DFT results

According to DFT-HSE06, a neutral cobalt vacancy in tetragonal CaCo₄P₂ (P4₂/mnm) (28-atom supercell, referenced to the pure elements) (remark: doubtful: it includes the strain energy of another functional's geometry) has an E_form of -6.63 eV.

At the DFT-PBEsol level, a neutral Ni-on-S antisite in AgNiSO4F (P-1) (32-atom cell, from the pure elements) shows an E_form of 4.26 eV.

At the PET-MAD-S 1.6 (machine-learned potential) level, neutral hydrogen in an interstitial position in tetragonal Mg₅AgSn₄ (P4/mmm) (40-atom supercell, referenced to the pure elements) shows an E_form of 0.80 eV.

At the mBEEF level, a neutral Cu-on-Te antisite in Cu2ZnSiSe3Te (Cm) (32-atom cell, from the pure elements) (remark: doubtful: it includes the strain energy of another functional's geometry) shows an E_form of 2.65 eV.

At the DFT-r2SCAN level, a neutral Pb-on-Se antisite (site 6 of 6) in MgPb3Sn2Se6 (P3m1) (36-atom cell, from the pure elements) shows an E_form of 3.50 eV.

According to r2SCAN+SOC, neutral indium on the arsenic site (site 1 of 2) in rhombohedral In₄NAs₂Sb (R3m) (32-atom supercell, referenced to the pure elements) (remark: doubtful: it includes the strain energy of another functional's geometry) has an E_form of 2.00 eV.

At the DFT-PBEsol level, a neutral Ti vacancy in Zn2TiO4 (Imma) (28-atom cell, from the pure elements) shows an E_form of 13.55 eV.

At the DFT (LDA) level, a neutral Mg vacancy (site 1 of 5) in Mg12In3Bi (P4/mmm) (32-atom cell, from the pure elements) (remark: doubtful: it includes the strain energy of another functional's geometry) shows an E_form of 0.85 eV.

At the DFT (LDA) level, a neutral cobalt vacancy in tetragonal Rh₂CoAl₃ (P4/mmm) (24-atom supercell, referenced to the pure elements) (remark: doubtful) shows an E_form of 1.44 eV.

According to r2SCAN+rVV10, neutral hydrogen in an interstitial position in tetragonal YInAl₂N₄ (I4̄) (40-atom supercell, referenced to the pure elements) has an E_form of 1.49 eV.

According to DFT-HSE06, a neutral indium vacancy (site 3 of 3) in trigonal Sc₂In₃Ga₃N₈ (P3m1) (48-atom supercell, referenced to the pure elements) has an E_form of 6.61 eV.

At the DFT-HSE06 level, a neutral niobium vacancy (next to 4 Nb and 4 W) in orthorhombic Nb₃WMo₂ (Cmmm) (24-atom supercell, referenced to the pure elements) (remark: doubtful: it includes the strain energy of another functional's geometry) shows an E_form of 4.20 eV.